DFT results

[TPSS] Al₅W [P6₃22], substitutional Ta on the W site (Ta_W), 1/6 substitution (remark: doubtful: it includes the strain energy of another functional's geometry): substitution energy E_sub = -0.3 eV
[HSE06] TaTiC₂ [P4mm], substitutional W on the Ta site (W_Ta) (site 1 of 3), 1/12 substitution: substitution energy E_sub = 1.8 eV
[rev-vdW-DF2] ilmenite-type calcium stannate, substitutional Pt on the Sn site (Pt_Sn), 1/8 substitution: substitution energy E_sub = 3.1 eV
[PBEsol] HgCdSeTe [P3m1], substitutional Sb on the Se site (Sb_Se) (site 1 of 3), 1/9 substitution: substitution energy E_sub = 1.3 eV
[r²SCAN+SOC] In₃Ir [P4₂/mnm], substitutional Ge on the In site (Ge_In) (8-fold site), 1/24 substitution (remark: doubtful: it includes the strain energy of another functional's geometry): substitution energy E_sub = 0.9 eV
[OFR2] Zn₂Rh₄HfSi [P4/mmm], substitutional Ga on the Si site (Ga_Si), 1/4 substitution (remark: doubtful: it includes the strain energy of another functional's geometry): substitution energy E_sub = 0.0 eV
[PBEsol] L12 Ni₃Ge, substitutional Ga on the Ge site (Ga_Ge), 1/8 substitution: substitution energy E_sub = 0.0 eV
[LDA] AuAgS [P2₁/m], substitutional P on the S site (P_S), 1/12 substitution (remark: doubtful: it includes the strain energy of another functional's geometry): substitution energy E_sub = 1.1 eV
[r2SCAN] Cd2Zn4S5Se [Pm], Al substituting for Cd (next to 3 S and 1 Se), 1 in 4: substitution energy E_sub = 0.8 eV
[HSE06] Ti₄GeN₂ [Cmcm], substitutional Zr on the Ti site (Zr_Ti) (14-fold site), 1/24 substitution: substitution energy E_sub = 0.4 eV
[r2SCAN] Ba2Rh3PdSb4 [C222], Ge substituting for Sb (site 2 of 3), 1 in 12: substitution energy E_sub = 0.5 eV
[MACE-MPA-0 (machine-learned potential)] lead(II,IV) oxide [Pbam], substitutional In on the Pb site (In_Pb) (site 1 of 2), 1/12 substitution (remark: doubtful: it relaxed to a cell whose proportions differ from the given one's by over 8%): substitution energy E_sub = -1.2 eV
[r2SCAN] SnMo₃S₄Se₄ [P3m1], substitutional As on the S site (As_S) (site 2 of 4), 1/12 substitution (remark: doubtful: it includes the strain energy of another functional's geometry): substitution energy E_sub = 1.5 eV
[rMS-RPBEl] Al5PAsSb3 [R3m], Si substituting for Al (next to 3 P and 1 Sb), 1 in 20 (remark: doubtful: it includes the strain energy of another functional's geometry): substitution energy E_sub = 2.0 eV
[AM05] matlockite-type calcium hydride chloride, substitutional Br on the Cl site (Br_Cl), 1/16 substitution (remark: doubtful: it includes the strain energy of another functional's geometry): substitution energy E_sub = 0.6 eV
[MACE-MPA-0 (machine-learned potential)] In₇As₅Sb₂ [C2/m], substitutional Se on the Sb site (Se_Sb), 1/4 substitution: substitution energy E_sub = -1.2 eV
[HSE06] WTaS₃Se, substitutional Cl on the S site (Cl_S) (site 1 of 3) in a sheet, 1/18 substitution (remark: doubtful: it includes the strain energy of another functional's geometry): substitution energy E_sub = -0.2 eV
[AM05] Ta₃B₄ [Immm], substitutional Mo on the Ta site (Mo_Ta) (12-fold site), 1/15 substitution (remark: doubtful: it includes the strain energy of another functional's geometry): substitution energy E_sub = 1.2 eV
[AM05] C15 Co₂Ti [Fd3̄m], substitutional Cu on the Co site (Cu_Co), 1/16 substitution (remark: doubtful: it includes the strain energy of another functional's geometry): substitution energy E_sub = 0.7 eV
[rev-vdW-DF2] TiMoS3Te [P3m1], Bi substituting for Mo (next to 6 S), 1 in 6: substitution energy E_sub = 3.7 eV
[r²SCAN+rVV10] Ni₃CoGeSi₃ [R3], substitutional Al on the Ge site (Al_Ge), 1/4 substitution: substitution energy E_sub = -1.7 eV
[PBEsol] MoTi₂CrN₄ [P3m1], substitutional W on the Cr site (W_Cr), 1/4 substitution: substitution energy E_sub = -0.2 eV
[PBEsol] Ag13In3 [Amm2], Hg substituting for In (next to 11 Ag and 1 In), 1 in 6: substitution energy E_sub = 0.2 eV
[PET-MAD-S 1.6 (machine-learned potential)] Cu₅Zr [P6/mmm], substitutional Ta on the Zr site (Ta_Zr), 1/6 substitution: substitution energy E_sub = 1.7 eV
[PBEsol] Ti5Se8 [C2/m], S substituting for Se (site 3 of 3), 1 in 16: substitution energy E_sub = -0.5 eV
[PET-OMAD-S (machine-learned potential)] SnSi₃CGe₃ [Amm2], substitutional Bi on the Si site (Bi_Si) (4-fold site), 1/12 substitution: substitution energy E_sub = -0.3 eV
[r²SCAN+rVV10] Zn₂Cd₄STe₅ [Cm], substitutional P on the Te site (P_Te) (site 1 of 5), 1/15 substitution: substitution energy E_sub = 1.5 eV
[r2SCAN] InPd₅Se [P4/mmm], substitutional Sc on the In site (Sc_In), 1/4 substitution: substitution energy E_sub = -1.5 eV
[HSE06] SnCdPAs [I2₁2₁2₁], substitutional Se on the As site (Se_As), 1/8 substitution: substitution energy E_sub = 0.3 eV
[SCAN] GaZrSe [P4/nmm], substitutional P on the Se site (P_Se), 1/8 substitution (remark: doubtful: it includes the strain energy of another functional's geometry): substitution energy E_sub = 0.6 eV
[r²SCAN+rVV10] C14 Co₂Ta, substitutional Mn on the Co site (Mn_Co) (site 1 of 2), 1/24 substitution (remark: doubtful: it includes the strain energy of another functional's geometry): substitution energy E_sub = -0.1 eV
[SevenNet-0 (machine-learned potential)] Ir₄ScLa₂Sb₃ [C222], substitutional Cu on the Ir site (Cu_Ir) (site 1 of 3), 1/12 substitution: substitution energy E_sub = 0.4 eV